zinc monosulfide [No. 156], under biaxial strain of +2% in the (10-10) plane, other dimensions fixed by GGA-PBEsol => E_strain 8.453 meV atom⁻¹, ⟨σ∥⟩ (tension positive) 3.375 GPa
Cu2ZnSnS4 [I-42m], +0.75% uniaxial strain along [100] by r²SCAN => E_strain 0.187 meV atom⁻¹, uniaxial normal stress (compression negative) 0.401 GPa
elemental rhodium [No. 194], ε_biax = -2% in the (0001) plane by MEAM (force field) => E_strain 22.39 meV atom⁻¹, ⟨σ∥⟩ (tension positive) -13.74 GPa
In3Al2Sb2As3 [No. 160], +2% [1-100] uniaxial strain by N12 => E_strain 2.109 meV atom⁻¹, uniaxial normal stress (compression negative) 1.349 GPa
BaSiO3 [R-3m], -3% uniaxial strain along [1-100] by AM05 => E_strain 8.889 meV atom⁻¹, uniaxial normal stress (compression negative) -8.144 GPa
RbKAlF5 [No. 47], under +3% shear between [010] and [100] by DFT-LDA => E_strain 0.816 meV atom⁻¹, shear component of the stress tensor 0.518 GPa
Sn3S2Se4 [No. 8], ε_biax = +0.5% in the (001) plane by rVV10 => E_strain 0.264 meV atom⁻¹, ⟨σ∥⟩ (tension positive) 0.326 GPa
aluminum orthoniobate [No. 109], under +2.25% shear between [001] and [100] by GGA-PBEsol => E_strain 1.782 meV atom⁻¹, shear component of the stress tensor 2.460 GPa
YVO4 [I41/amd], -4.5% biaxial strain in the (001) plane by PBEsol+U => E_strain 47.90 meV atom⁻¹, ⟨σ∥⟩ (tension positive) -13.88 GPa
In3Al2PSb4 [No. 160], ε_biax = +2% in the (0001) plane by PET-OMat-S (machine-learned potential) => E_strain 7.093 meV atom⁻¹, ⟨σ∥⟩ (tension positive) 1.742 GPa
wurtzite ZnO [P63mc], +1.2% biaxial strain in the (10-10) plane by r2SCAN+D4 => E_strain 1.868 meV atom⁻¹, ⟨σ∥⟩ (tension positive) 2.218 GPa
WMo3Se8 [No. 187], -0.75% [11-20] uniaxial strain by GFN1-xTB (tight binding) (remark: doubtful: it relaxed to a cell whose proportions differ from the given one's by over 8%) => E_strain 0.475 meV atom⁻¹, uniaxial normal stress (compression negative) -1.029 GPa